Task: estimate the G0W0 from r2SCAN (with r2SCAN's spin-orbit coupling added) result for wulfenite (PbMoO4) (space group I41/a, no. 88).
Answer: theoretical direct QP gap (G₀W₀+SOC) 4.26 eV and theoretical energy of the minimum direct gap above E_g in G₀W₀ with SO coupling 0.14 eV

Q: What does r²SCAN give for Sc6Sn2B (space group Fm-3m)?
A: The largest atomic magnetic moment is 0.18 μB, the magnetisation μ_0M is 0.14 T, the magnitude of the spin polarization at the Fermi level is 39 % and the energetic preference for ferromagnetism over the lowest-lying alternative ordering is 12 meV per magnetic atom.

Task: estimate the r²SCAN result for NaMg2AlB4 (space group P63/mmc, no. 194).
Answer: theoretical bandgap 0.0 eV

Task: estimate the HSEsol result for Cd11Zn4InPTe15 (space group Cm, no. 8).
Answer: net spin moment 0.0 μB per atom

Q: What does HSE give for NdSmAl2O6 (space group R32, no. 155) (remark: 4f levels left out)?
A: The theoretical bandgap is 6.0 eV.

Task: estimate the r²SCAN result for MgTi2N3 (space group C2/m, no. 12).
Answer: heat of formation -1.7 eV/atom

Q: What does r²SCAN give for ordered Hf0.5Zr0.5O2 (1 1 1) (space group Pc, no. 7) (remark: may be polar)?
A: The E_surf is 1.6 J/m2.

Task: estimate the HSE result for MoO2Cl2 (space group Fmm2, no. 42).
Answer: theoretical lowest direct bandgap 3.36 eV and theoretical energy gap including spin-orbit interaction 3.26 eV

Q: What does r²SCAN give for Cu3AsSe2 (space group P-6m2, no. 187)?
A: The volume is 20 Å3/atom.

Q: What does r²SCAN give for Y2MgRe3 (space group P63/mmc, no. 194)?
A: The shear modulus is 53 GPa and the Young's modulus E is 143 GPa.

Task: estimate the r2SCAN+rVV10 result for Sc5Te4Se4 (space group C2/m).
Answer: surface energy γ of the lowest-energy face in its most stable termination 0.13 J/m2 and work function of the most stable termination of the lowest-energy surface 6.46 eV

Q: What does r²SCAN give for IrIn3 (space group I-4, no. 82)?
A: The bulk modulus is 96 GPa.